{"formula": "rutile germania", "case": "Ni_Ge, charge -1, spin 1/2, about D2h symmetry, nucleus: Ni with 6 O at 1.88 to 2.00 Å, part of the defect and with the most spin", "xc": "HSE06", "remark": "transition-metal guests' couplings missed their lab check; much of the isotropic part may be the PAW potential's error; the orbital term is left out, and may be large", "smallest-magnitude principal value of the ⁶¹Ni hyperfine tensor [MHz]": -97.4, "⁶¹Ni A-tensor principal value (middle by magnitude) [MHz]": 122, "⁶¹Ni A-tensor principal value of greatest magnitude [MHz]": 144, "⁶¹Ni core-polarisation contact hyperfine term [MHz]": 89.5}